Computed values

formula, symmetry, case, functional, result
CsIn(SeO3)Br2, P-1, temperature: 300, Boltzmann equation in the hybrid HSE06, average phonon linewidth-to-frequency ratio at 300 K from the Boltzmann transport equation with HSE06 8.96 %
FeCrO3, R3c, temperature: 300, Boltzmann equation in the hybrid HSE06, average phonon linewidth-to-frequency ratio at 300 K from the Boltzmann transport equation with HSE06 1.13 %; HSE06 BTE fraction of phonon thermal conductivity arising from intermode tunneling at 300 K 1.59 %
CuOsF6, P-1, temperature: 300, Boltzmann equation in the hybrid HSE06, average phonon linewidth-to-frequency ratio at 300 K from the Boltzmann transport equation with HSE06 3.57 %; HSE06 BTE fraction of phonon thermal conductivity arising from intermode tunneling at 300 K 7.39 %
FeCaN, "P4/mmm, no. 123", temperature: 300, Boltzmann equation in the hybrid HSE06, average phonon linewidth-to-frequency ratio at 300 K from the Boltzmann transport equation with HSE06 0.76 %; HSE06 BTE fraction of phonon thermal conductivity arising from intermode tunneling at 300 K 0.47 %
PbRb2Ge, "C2, no. 5", temperature: 300, Boltzmann equation in the hybrid HSE06, average phonon linewidth-to-frequency ratio at 300 K from the Boltzmann transport equation with HSE06 12.29 %
NiK2F6, "Fm-3m, no. 225", temperature: 300, Boltzmann equation in the hybrid HSE06, average phonon linewidth-to-frequency ratio at 300 K from the Boltzmann transport equation with HSE06 27.10 %
NiMnB2O6, "R-3, no. 148", temperature: 300, Boltzmann equation in the hybrid HSE06, average phonon linewidth-to-frequency ratio at 300 K from the Boltzmann transport equation with HSE06 0.82 %; HSE06 BTE fraction of phonon thermal conductivity arising from intermode tunneling at 300 K 1.33 %
Cu4Tl3RbO4, "Cm, no. 8", temperature: 300, Boltzmann equation in the hybrid HSE06, average phonon linewidth-to-frequency ratio at 300 K from the Boltzmann transport equation with HSE06 10.96 %
CuGdO2, "P63/mmc, no. 194", temperature: 300, Boltzmann equation in the hybrid HSE06, average phonon linewidth-to-frequency ratio at 300 K from the Boltzmann transport equation with HSE06 2.22 %; HSE06 BTE fraction of phonon thermal conductivity arising from intermode tunneling at 300 K 0.62 %
NdCr(BO3)2, R-3, temperature: 300, Boltzmann equation in the hybrid HSE06, average phonon linewidth-to-frequency ratio at 300 K from the Boltzmann transport equation with HSE06 1.94 %; HSE06 BTE fraction of phonon thermal conductivity arising from intermode tunneling at 300 K 5.43 %
ZnCa2SiTe, "P63/mmc, no. 194", temperature: 300, Boltzmann equation in the hybrid HSE06, average phonon linewidth-to-frequency ratio at 300 K from the Boltzmann transport equation with HSE06 1.35 %; HSE06 BTE fraction of phonon thermal conductivity arising from intermode tunneling at 300 K 3.30 %
CuMg5O6, C2/m, -, Boltzmann equation in the hybrid HSE06, average phonon linewidth-to-frequency ratio at 300 K from the Boltzmann transport equation with HSE06 1.44 %
LaSeS, "P21/c, no. 14", temperature: 300, Boltzmann equation in the hybrid HSE06, average phonon linewidth-to-frequency ratio at 300 K from the Boltzmann transport equation with HSE06 1.87 %; HSE06 BTE fraction of phonon thermal conductivity arising from intermode tunneling at 300 K 7.37 %
Mn2CoKO6, "P-31m, no. 162", temperature: 300, Boltzmann equation in the hybrid HSE06, average phonon linewidth-to-frequency ratio at 300 K from the Boltzmann transport equation with HSE06 0.74 %; HSE06 BTE fraction of phonon thermal conductivity arising from intermode tunneling at 300 K 0.92 %
V4MnZnK4O14, "P-4, no. 81", temperature: 300, Boltzmann equation in the hybrid HSE06, average phonon linewidth-to-frequency ratio at 300 K from the Boltzmann transport equation with HSE06 7.58 %; HSE06 BTE fraction of phonon thermal conductivity arising from intermode tunneling at 300 K 51.06 %
BiAgS2, "P3121, no. 152", -, Boltzmann equation in the hybrid HSE06, average phonon linewidth-to-frequency ratio at 300 K from the Boltzmann transport equation with HSE06 44.00 %
GaMnBiO5, "Pbam, no. 55", temperature: 300, Boltzmann equation in the hybrid HSE06, average phonon linewidth-to-frequency ratio at 300 K from the Boltzmann transport equation with HSE06 2.81 %; HSE06 BTE fraction of phonon thermal conductivity arising from intermode tunneling at 300 K 19.97 %
VMg3O4, "Cmmm, no. 65", "temperature: 300, grain: 20", Boltzmann equation in the hybrid HSE06, average phonon linewidth-to-frequency ratio at 300 K from the Boltzmann transport equation with HSE06 0.75 %; HSE06 BTE fraction of phonon thermal conductivity arising from intermode tunneling at 300 K 1.56 %
Al6Ni5O14, "C2/m, no. 12", temperature: 300, Boltzmann equation in the hybrid HSE06, average phonon linewidth-to-frequency ratio at 300 K from the Boltzmann transport equation with HSE06 1.20 %; HSE06 BTE fraction of phonon thermal conductivity arising from intermode tunneling at 300 K 5.00 %
NiBiO4, "I41md, no. 109", temperature: 300, Boltzmann equation in the hybrid HSE06, average phonon linewidth-to-frequency ratio at 300 K from the Boltzmann transport equation with HSE06 1.34 %
Zn2SbI, I-42d, temperature: 300, Boltzmann equation in the hybrid HSE06, average phonon linewidth-to-frequency ratio at 300 K from the Boltzmann transport equation with HSE06 16.23 %
K3Na2LiAsP17, P1, temperature: 300, Boltzmann equation in the hybrid HSE06, average phonon linewidth-to-frequency ratio at 300 K from the Boltzmann transport equation with HSE06 8.07 %
V2CaO6, "C2/c, no. 15", temperature: 300, Boltzmann equation in the hybrid HSE06, average phonon linewidth-to-frequency ratio at 300 K from the Boltzmann transport equation with HSE06 8.95 %
MnMg3O4, "Pm-3m, no. 221", "temperature: 300, grain: 20", Boltzmann equation in the hybrid HSE06, average phonon linewidth-to-frequency ratio at 300 K from the Boltzmann transport equation with HSE06 1.43 %; HSE06 BTE fraction of phonon thermal conductivity arising from intermode tunneling at 300 K 2.29 %
TlCl3, "Fddd, no. 70", temperature: 300, Boltzmann equation in the hybrid HSE06, average phonon linewidth-to-frequency ratio at 300 K from the Boltzmann transport equation with HSE06 9.34 %
PtMnO4, "P2/m, no. 10", temperature: 300, Boltzmann equation in the hybrid HSE06, average phonon linewidth-to-frequency ratio at 300 K from the Boltzmann transport equation with HSE06 0.81 %; HSE06 BTE fraction of phonon thermal conductivity arising from intermode tunneling at 300 K 0.51 %
Cr2S3, R-3c, temperature: 300, Boltzmann equation in the hybrid HSE06, average phonon linewidth-to-frequency ratio at 300 K from the Boltzmann transport equation with HSE06 0.31 %; HSE06 BTE fraction of phonon thermal conductivity arising from intermode tunneling at 300 K 0.66 %
AlFeBP3O12, "P63, no. 173", temperature: 300, Boltzmann equation in the hybrid HSE06, average phonon linewidth-to-frequency ratio at 300 K from the Boltzmann transport equation with HSE06 2.04 %; HSE06 BTE fraction of phonon thermal conductivity arising from intermode tunneling at 300 K 11.51 %
MoOF3, Imm2, temperature: 300, Boltzmann equation in the hybrid HSE06+D3, average phonon linewidth-to-frequency ratio at 300 K from the Boltzmann transport equation with HSE06 4.37 %; HSE06 BTE fraction of phonon thermal conductivity arising from intermode tunneling at 300 K 6.53 %
Be2CuO3, "P42/mmc, no. 131", temperature: 300, Boltzmann equation in the hybrid HSE06, average phonon linewidth-to-frequency ratio at 300 K from the Boltzmann transport equation with HSE06 0.37 %; HSE06 BTE fraction of phonon thermal conductivity arising from intermode tunneling at 300 K 0.50 %
Cr2CaO7, "P21, no. 4", temperature: 300, Boltzmann equation in the hybrid HSE06, average phonon linewidth-to-frequency ratio at 300 K from the Boltzmann transport equation with HSE06 32.15 %
Nb3Ta3Bi2S12, "P-62m, no. 189", temperature: 300, Boltzmann equation in the hybrid HSE06, average phonon linewidth-to-frequency ratio at 300 K from the Boltzmann transport equation with HSE06 0.60 %; HSE06 BTE fraction of phonon thermal conductivity arising from intermode tunneling at 300 K 1.84 %